intermediate in the aqueous cleavage of the Ta-N bond of TaO(OH)2-NHTaO(OH)2 (a cluster model of the oxidised surface of a nitride of Ta) by HF2⁻, 3 further explicit waters, etchant at 1 mol/L, a path on which the metal first binds the new group; at this point: with the bond whole and a new group other than water on the metal by ωB97M-V/SMD//B3LYP-D4 => Ta-N Wiberg bond order (bond to the leaving group) 0.46, intrinsic atomic orbital charge on the central Ta 2.00 e, intrinsic atomic orbital charge on the leaving N -0.95 e, Ta-F Wiberg bond order (new bond) 0.60